DFT results

[HSE06+D3(BJ)//r2SCAN+rVV10] Au/H/Si(100)-(2×1) (single Au adatom, one H per dimer atom), including reactive configurations with the surface (remark: the same calculation in r2SCAN+rVV10 missed its lab check; it reacts with the surface, and a lower structure may well be missing): binding energy against the free atom (positive if bound) = 2.07 eV